{"formula": "epsilon-SnAg3", "sg": "Pmmn, #59", "case": "+1.5% uniaxial strain along [010], other dimensions held", "xc": "HISS", "electronic DOS in a window of about ±0.2 eV centered on the Fermi energy [states/eV per atom]": 0.204, "strain energy Es [meV atom⁻¹]": 1.557, "longitudinal stress in uniaxial tension (+) or compression (−) [GPa]": 1.753}